Computed values

When the antipolar Pbca phase of ZrO<sub>2</sub> with Ca substituted on 3.12% of the cation sites and 1.56% of the O sites vacant for charge compensation (clamped to the polar phase's (001) plane at +2% biaxial strain, in its own lowest orientation, one quasi-random Zr31CaO63 cell) is calculated with PBEsol (remark: not checked against measurements), the minimum pseudocubic lattice parameter is 4.952 Å, the second-longest pseudocubic lattice parameter is 5.156 Å and the length of the longest pseudocubic cell edge is 5.364 Å. We ran LDA on the tetragonal (P42/nmc) phase of ZrO<sub>2</sub> doped with Gd on 6.25% of cation sites, with 1.56% of the O sites vacant for charge compensation (clamped to the polar phase's (001) plane at -2% biaxial strain, in its own lowest orientation, one quasi-random Zr30Gd2O63 cell) (remark: not checked against measurements) and found that its minimum pseudocubic lattice parameter is 4.942 Å, its second-longest pseudocubic lattice parameter is 5.089 Å and its length of the longest pseudocubic cell edge is 5.111 Å. We ran LDA on the antipolar Pbca phase of HfO<sub>2</sub> with Sr substituted on 6.25% of the cation sites and 3.12% of the O sites vacant for charge compensation (stress-free, one quasi-random Hf30Sr2O62 cell) (remark: not checked against measurements) and found that its minimum pseudocubic lattice parameter is 4.986 Å, its second-longest pseudocubic lattice parameter is 5.076 Å and its length of the longest pseudocubic cell edge is 5.156 Å. We ran r2SCAN on Hf<sub>0.5</sub>Zr<sub>0.5</sub>O<sub>2</sub> with the monoclinic P21/c structure, Y acceptors on 12.5% of the cation sublattice, O-site vacancies (3.12%) providing charge compensation (stress-free, one quasi-random Hf14Zr14Y4O62 cell) and found that its minimum pseudocubic lattice parameter is 5.179 Å, its second-longest pseudocubic lattice parameter is 5.222 Å and its length of the longest pseudocubic cell edge is 5.336 Å. When monoclinic (P21/c) HfO2 with Y on 3.12% of the cation sites, Gd on 3.12% of the cation sites and compensating vacancies on 1.56% of the O sites (stress-free, one quasi-random Hf30YGdO63 cell) is calculated with LDA (remark: not checked against measurements), the minimum pseudocubic lattice parameter is 5.073 Å, the second-longest pseudocubic lattice parameter is 5.157 Å and the length of the longest pseudocubic cell edge is 5.235 Å. We ran PBEsol on monoclinic P21/c ZrO<sub>2</sub> (clamped to the polar phase's (111) plane at +2% biaxial strain, in its own lowest orientation) (remark: not checked against measurements) and found that its minimum pseudocubic lattice parameter is 4.957 Å, its second-longest pseudocubic lattice parameter is 5.118 Å and its length of the longest pseudocubic cell edge is 5.334 Å. When P21/c HfO<sub>2</sub> with 6.25% of the cations replaced by Ti (clamped to the polar phase's (111) plane at +3% biaxial strain, in its own lowest orientation, one quasi-random Hf30Ti2O64 cell) is calculated with LDA (remark: not checked against measurements), the minimum pseudocubic lattice parameter is 4.891 Å, the second-longest pseudocubic lattice parameter is 5.060 Å and the length of the longest pseudocubic cell edge is 5.265 Å. We ran r2SCAN+rVV10 on P21/c ZrO<sub>2</sub> with N substituting on 3.12% of anion sites, charge-balanced by O vacancies at 1.56% site concentration (clamped to the polar phase's (111) plane at -2% biaxial strain, in its own lowest orientation, Zr32O61N2 cell) (remark: not checked against measurements; the monoclinic phase is strongly distorted) and found that its minimum pseudocubic lattice parameter is 5.075 Å, its second-longest pseudocubic lattice parameter is 5.162 Å and its length of the longest pseudocubic cell edge is 5.345 Å. When tetragonal (P42/nmc) Hf0.5Zr0.5O2 with Sr on 9.38% of the cation sites and compensating vacancies on 4.69% of the O sites (stress-free, one quasi-random Zr15Hf14Sr3O61 cell) is calculated with PBEsol (remark: not checked against measurements; the tetragonal cell is distorted, and is tetragonal only on average; nearer to cubic than to tetragonal), the minimum pseudocubic lattice parameter is 5.114 Å, the second-longest pseudocubic lattice parameter is 5.122 Å and the length of the longest pseudocubic cell edge is 5.135 Å. When Ge-substituted Pca2₁ Hf<sub>0.5</sub>Zr<sub>0.5</sub>O<sub>2</sub>, 6.25% of cation sites (clamped to the polar phase's (001) plane at -3% biaxial strain, in its own lowest orientation, one quasi-random Hf15Zr15Ge2O64 cell) is calculated with LDA (remark: not checked against measurements), the minimum pseudocubic lattice parameter is 4.827 Å, the second-longest pseudocubic lattice parameter is 5.058 Å and the length of the longest pseudocubic cell edge is 5.261 Å. When antipolar orthorhombic (Pbca) HfO2 with Ta on 6.25% of the cation sites and N on 3.12% of the anion sites (stress-free, one quasi-random Hf30Ta2O62N2 cell) is calculated with r2SCAN+rVV10 (remark: not checked against measurements), the minimum pseudocubic lattice parameter is 4.985 Å, the second-longest pseudocubic lattice parameter is 5.046 Å and the length of the longest pseudocubic cell edge is 5.212 Å. When P21/c HfO<sub>2</sub> with 3.12% of the cations replaced by C (stress-free, one quasi-random Hf31CO64 cell) is calculated with PBEsol (remark: not checked against measurements), the minimum pseudocubic lattice parameter is 5.115 Å, the second-longest pseudocubic lattice parameter is 5.160 Å and the length of the longest pseudocubic cell edge is 5.283 Å. We ran LDA on tetragonal Hf<sub>0.5</sub>Zr<sub>0.5</sub>O<sub>2</sub> (P42/nmc) whose cation sites are 12.5% Gd and 6.25% Ge and whose O sites are 3.12% vacant for charge compensation (stress-free, one quasi-random Hf13Zr13Gd4Ge2O62 cell) (remark: not checked against measurements) and found that its minimum pseudocubic lattice parameter is 5.046 Å, its second-longest pseudocubic lattice parameter is 5.082 Å and its length of the longest pseudocubic cell edge is 5.092 Å. We ran HSE06 on tetragonal ZrO<sub>2</sub>:Ce (P42/nmc, Ce at 12.5% of cations) (stress-free, one quasi-random Zr28Ce4O64 cell) (remark: not checked against measurements) and found that its minimum pseudocubic lattice parameter is 5.116 Å, its second-longest pseudocubic lattice parameter is 5.118 Å and its length of the longest pseudocubic cell edge is 5.234 Å. We ran r2SCAN on the antipolar Pbca phase of Hf<sub>0.5</sub>Zr<sub>0.5</sub>O<sub>2</sub> with Ga substituted on 6.25% of the cation sites and 1.56% of the O sites vacant for charge compensation (clamped to the polar phase's (111) plane at +3% biaxial strain, in its own lowest orientation, one quasi-random Hf15Zr15Ga2O63 cell) (remark: not checked against measurements) and found that its minimum pseudocubic lattice parameter is 5.092 Å, its second-longest pseudocubic lattice parameter is 5.138 Å and its length of the longest pseudocubic cell edge is 5.288 Å. When tetragonal HfO<sub>2</sub>:Ti (P42/nmc, Ti at 12.5% of cations) (clamped to the polar phase's (001) plane at 0% biaxial strain, in its own lowest orientation, one quasi-random Hf28Ti4O64 cell) is calculated with PBEsol (remark: not checked against measurements; the tetragonal cell is distorted, and is tetragonal only on average), the minimum pseudocubic lattice parameter is 4.977 Å, the second-longest pseudocubic lattice parameter is 5.056 Å and the length of the longest pseudocubic cell edge is 5.208 Å. We ran r2SCAN on Si-substituted Pbca HfO<sub>2</sub> (antipolar orthorhombic), Si/(all cations) = 6.25% (clamped to the polar phase's (111) plane at +2% biaxial strain, in its own lowest orientation, one quasi-random Hf30Si2O64 cell) (remark: not checked against measurements) and found that its minimum pseudocubic lattice parameter is 5.052 Å, its second-longest pseudocubic lattice parameter is 5.091 Å and its length of the longest pseudocubic cell edge is 5.252 Å. We ran r2SCAN on Hf<sub>0.5</sub>Zr<sub>0.5</sub>O<sub>2</sub> in the tetragonal P42/nmc phase with 3.12% gadolinium and 3.12% tantalum substitution on the cation sublattice (stress-free, one quasi-random Hf15Zr15GdTaO64 cell) (remark: not checked against measurements) and found that its minimum pseudocubic lattice parameter is 5.083 Å, its second-longest pseudocubic lattice parameter is 5.086 Å and its length of the longest pseudocubic cell edge is 5.231 Å. We ran r2SCAN+rVV10 on tetragonal Hf<sub>0.5</sub>Zr<sub>0.5</sub>O<sub>2</sub> (P42/nmc) whose cation sites are 6.25% Ga and 6.25% Sc and whose O sites are 3.12% vacant for charge compensation (stress-free, one quasi-random Hf14Zr14Ga2Sc2O62 cell) (remark: not checked against measurements) and found that its minimum pseudocubic lattice parameter is 5.066 Å, its second-longest pseudocubic lattice parameter is 5.080 Å and its length of the longest pseudocubic cell edge is 5.083 Å. We ran r2SCAN on t-phase ZrO<sub>2</sub> (P42/nmc) doped with 3.12% La (cation-site basis) and 1.56% Cl (anion-site basis) (stress-free, one quasi-random Zr31LaO63Cl cell) (remark: not checked against measurements; the tetragonal cell is distorted, and is tetragonal only on average) and found that its minimum pseudocubic lattice parameter is 5.147 Å, its second-longest pseudocubic lattice parameter is 5.149 Å and its length of the longest pseudocubic cell edge is 5.322 Å. When ZrO<sub>2</sub> with the monoclinic P21/c structure, Yb acceptors on 6.25% of the cation sublattice, O-site vacancies (1.56%) providing charge compensation (stress-free, one quasi-random Zr30Yb2O63 cell) is calculated with r2SCAN (remark: not checked against measurements), the minimum pseudocubic lattice parameter is 5.170 Å, the second-longest pseudocubic lattice parameter is 5.235 Å and the length of the longest pseudocubic cell edge is 5.339 Å. We ran LDA on tetragonal HfO<sub>2</sub> (P42/nmc) whose cation sites are 6.25% Y and 6.25% Gd and whose O sites are 3.12% vacant for charge compensation (stress-free, one quasi-random Hf28Y2Gd2O62 cell) (remark: not checked against measurements; the tetragonal cell is distorted, and is tetragonal only on average) and found that its minimum pseudocubic lattice parameter is 5.058 Å, its second-longest pseudocubic lattice parameter is 5.062 Å and its length of the longest pseudocubic cell edge is 5.078 Å. We ran r2SCAN on antipolar Pbca ZrO<sub>2</sub> co-doped with 12.5% La and 6.25% Ti on the cation sublattice and charge-compensated by 3.12% vacancies on the O sublattice (stress-free, one quasi-random Zr26La4Ti2O62 cell) (remark: not checked against measurements) and found that its minimum pseudocubic lattice parameter is 5.108 Å, its second-longest pseudocubic lattice parameter is 5.183 Å and its length of the longest pseudocubic cell edge is 5.307 Å. When HfO<sub>2</sub> with the monoclinic P21/c structure, Al acceptors on 6.25% of the cation sublattice, O-site vacancies (1.56%) providing charge compensation (clamped to the polar phase's (111) plane at +1% biaxial strain, in its own lowest orientation, one quasi-random Hf30Al2O63 cell) is calculated with PBEsol (remark: not checked against measurements; the monoclinic phase is strongly distorted), the minimum pseudocubic lattice parameter is 5.031 Å, the second-longest pseudocubic lattice parameter is 5.157 Å and the length of the longest pseudocubic cell edge is 5.406 Å.